First-principles data

Within r2SCAN with spin–orbit coupling, FeCoRhIr in Pmmm is found to have a MAE density of 2.68 MJ/m³ and an E_MCA of 0.43 meV per magnetic atom. Cu3Mn3Se8 in R-3m was studied in r2SCAN with spin–orbit coupling, where its MAE density equals 0.38 MJ/m³, its E_MCA equals 0.22 meV per magnetic atom, its μ₀H_a equals 2.5 T, its hardness parameter κ equals 1.84 and its theoretical (BH)_max equals 28 kJ/m³. Within r2SCAN with spin–orbit coupling, V6PdGe in Pm-3 is found to have a MAE density of -0.011 MJ/m³ and an E_MCA of -0.0013 meV per magnetic atom. Within r2SCAN with spin–orbit coupling, MnRuIrGe in F-43m is found to have a MAE density of -0.79 MJ/m³ and an E_MCA of -0.27 meV per magnetic atom. Within r2SCAN with spin–orbit coupling, MnRu3 in Imm2 is found to have a MAE density of 0.62 MJ/m³ and an E_MCA of 0.21 meV per magnetic atom. Within r2SCAN with spin–orbit coupling, CaFe2Si2B in P4/mmm is found to have a MAE density of -0.54 MJ/m³ and an E_MCA of -0.14 meV per magnetic atom. Sc2Fe5C4 in Fmmm was studied in r2SCAN with spin–orbit coupling, where its MAE density equals 0.25 MJ/m³, its E_MCA equals 0.035 meV per magnetic atom, its μ₀H_a equals 1.6 T, its hardness parameter κ equals 1.46 and its theoretical (BH)_max equals 30 kJ/m³. Within r2SCAN with spin–orbit coupling, AgNiSe2 in R-3m is found to have a MAE density of -0.34 MJ/m³ and an E_MCA of -0.15 meV per magnetic atom. Within r2SCAN with spin–orbit coupling, WMo2Br12 in P-31m is found to have a MAE density of 0.022 MJ/m³ and an E_MCA of 0.030 meV per magnetic atom. Within r2SCAN with spin–orbit coupling, Mn2CoRh9 in P4/mmm is found to have a MAE density of -0.78 MJ/m³ and an E_MCA of -0.27 meV per magnetic atom. Within r2SCAN with spin–orbit coupling, V3CrFe2 in Cmmm is found to have a MAE density of 0.051 MJ/m³ and an E_MCA of 0.0041 meV per magnetic atom. Within r2SCAN with spin–orbit coupling, FeRhF6 in P-31c is found to have a MAE density of 0.12 MJ/m³, an E_MCA of 0.073 meV per magnetic atom, a μ₀H_a of 0.51 T, a hardness parameter κ of 0.64 and a theoretical (BH)_max of 75 kJ/m³. Mn5Al in Cmmm was studied in r2SCAN with spin–orbit coupling, where its MAE density equals 0.17 MJ/m³, its E_MCA equals 0.017 meV per magnetic atom, its μ₀H_a equals 1.5 T and its hardness parameter κ equals 1.65. Within r2SCAN with spin–orbit coupling, C20H20Cl2MnN4O2 in P-1 is found to have a MAE density of 0.0031 MJ/m³ and an E_MCA of 0.0092 meV per magnetic atom. Ir2VIn in P4/mmm was studied in r2SCAN with spin–orbit coupling, where its MAE density equals 0.11 MJ/m³ and its E_MCA equals 0.043 meV per magnetic atom. Within r2SCAN with spin–orbit coupling, ScCoNiGa in F-43m is found to have a MAE density of -0.22 MJ/m³ and an E_MCA of -0.074 meV per magnetic atom. Within r2SCAN with spin–orbit coupling, CoNi in I4_1/amd is found to have a MAE density of -0.065 MJ/m³ and an E_MCA of -0.0043 meV per magnetic atom. Measurements on Co0.5Ni0.5 (alloy, Fm-3m) find a magnetic anisotropy constant of -0.0108 MJ/m³ (293 K, K1; composition in %). La2FeZnN in P4/mmm was studied in r2SCAN with spin–orbit coupling, where its MAE density equals 0.037 MJ/m³ and its E_MCA equals 0.024 meV per magnetic atom. CoPt4Cu in P4/mmm was studied in r2SCAN with spin–orbit coupling, where its MAE density equals 0.24 MJ/m³ and its E_MCA equals 0.13 meV per magnetic atom. Tl2TcBr6 in Fm-3m was studied in r2SCAN with spin–orbit coupling, where its MAE density equals -0.0012 MJ/m³ and its E_MCA equals -0.0020 meV per magnetic atom. GdScO3 in R-3c was studied in r2SCAN with spin–orbit coupling, where its MAE density equals 0.21 MJ/m³ and its E_MCA equals 0.082 meV per magnetic atom. HfMn2Ga4 in I4/mmm was studied in r2SCAN with spin–orbit coupling, where its MAE density equals 1.37 MJ/m³ and its E_MCA equals 0.46 meV per magnetic atom. Within r2SCAN with spin–orbit coupling, Ti2NiPd9 in P4/mmm is found to have a MAE density of 0.020 MJ/m³ and an E_MCA of 0.022 meV per magnetic atom. InCrSe2 in R3m was studied in r2SCAN with spin–orbit coupling, where its MAE density equals 0.23 MJ/m³, its E_MCA equals 0.13 meV per magnetic atom, its μ₀H_a equals 1.5 T, its hardness parameter κ equals 1.39 and its theoretical (BH)_max equals 30 kJ/m³. Within r2SCAN with spin–orbit coupling, MnCoGa2 in P4/mmm is found to have a MAE density of 0.37 MJ/m³, an E_MCA of 0.059 meV per magnetic atom, a μ₀H_a of 1.6 T, a hardness parameter κ of 1.17 and a theoretical (BH)_max of 68 kJ/m³. CrF3 in P4/mbm was studied in r2SCAN with spin–orbit coupling, where its MAE density equals 0.015 MJ/m³ and its E_MCA equals 0.0050 meV per magnetic atom. Sr2Fe2O5 in Fmmm was studied in r2SCAN with spin–orbit coupling, where its MAE density equals 0.079 MJ/m³ and its E_MCA equals 0.030 meV per magnetic atom. Within r2SCAN with spin–orbit coupling, VCu2Au3 in P4/mmm is found to have a MAE density of -0.36 MJ/m³ and an E_MCA of -0.21 meV per magnetic atom. CoPd4Pt in C2/m was studied in r2SCAN with spin–orbit coupling, where its MAE density equals 0.0010 MJ/m³ and its E_MCA equals 0.0005 meV per magnetic atom. Within r2SCAN with spin–orbit coupling, Sc2CrVO6 in R3 is found to have a MAE density of -0.21 MJ/m³ and an E_MCA of -0.071 meV per magnetic atom. NiPt3 in Pmmn was studied in r2SCAN with spin–orbit coupling, where its MAE density equals 5.21 MJ/m³, its E_MCA equals 1.9 meV per magnetic atom, its μ₀H_a equals 35 T, its hardness parameter κ equals 6.80 and its theoretical (BH)_max equals 28 kJ/m³. Within r2SCAN with spin–orbit coupling, Co3Pd in P6_3/mmc is found to have a MAE density of -2.73 MJ/m³ and an E_MCA of -0.27 meV per magnetic atom.